Calculated properties

hafnium diboride in P6/mmm, #191 (AlB2-type crystal, [2-1-10] shear loading on (0001), cell otherwise free to relax) was studied in r²SCAN, where its strain normal to the shear plane at 21% shear strain equals 5.7 %, its strain normal to the shear plane at 24.5% shear strain equals 7.5 %, its strain normal to the shear plane at 28% shear strain equals 9.4 %, its strain normal to the shear plane at 31.5% shear strain equals 11.4 % and its strain normal to the shear plane at 35% shear strain equals 13.3 %.